According to r2SCAN on HSE06 geometries, a Mg atom occupying a Hf lattice site paired with the H interstitial (Mg(Hf)–H(i)) in ordered Hf0.5Zr0.5O2 (Pc, monoclinic) (polar orthorhombic polymorph, (001) planes occupied alternately by hafnium and zirconium, defect with net charge 0, electron spin 1/2 and symmetry close to C1) (remark: this charge is never the stable one) has a combined contribution of all hydrogen atoms to the net spin magnetisation of 0.00 electrons, a combined contribution of all hafnium atoms to the net spin magnetisation of -0.01 electrons, a combined contribution of all magnesium atoms to the net spin magnetisation of -0.01 electrons, a combined contribution of all oxygen atoms to the net spin magnetisation of 1.03 electrons and a combined contribution of all zirconium atoms to the net spin magnetisation of -0.02 electrons.
According to HSE, Ti on Hf's site next to interstitial H in HfO2 (Pca21) (charge +2, spin 1/2, about C1 symmetry) (remark: the electron may be partly the host's own) has a combined contribution of all hydrogen atoms to the net spin magnetisation of 0.00 electrons, a combined contribution of all hafnium atoms to the net spin magnetisation of -0.02 electrons, a combined contribution of all oxygen atoms to the net spin magnetisation of 1.06 electrons and a combined contribution of all titanium atoms to the net spin magnetisation of -0.04 electrons.